PBEsol ΔSCF on HSE06 geometries gives a Si atom (bonded to 2 O at 1.62 Å and 2 Si at 2.32 to 2.35 Å; bonded to the added O; 1.0 Å into the Si from the interface) at interstitial O (charge 0; 0.3 Å into the Si from the interface) in a stack of Si(110)–SiO2 interface (remark: atoms' shifts narrowly missed their lab check; one small model of the interface; the frozen core made Si's shifts 12% too large in test molecules) a Si 2p core-level shift (CLS) referenced to the same atom in the defect-free cell of 0.50 eV, a Si 2p binding-energy shift excluding final-state screening, vs. the same atom with no defect of 0.11 eV and a final-state contribution to the Si 2p core-level shift relative to the same atom without the defect of 0.39 eV.